Calculated properties

Q: What does DFT-PBE give for monoclinic CdHg5Te6 (space group C2) ((001) plane strained biaxially by +1%)?
A: The mean electron effective mass is 0.38 m_e.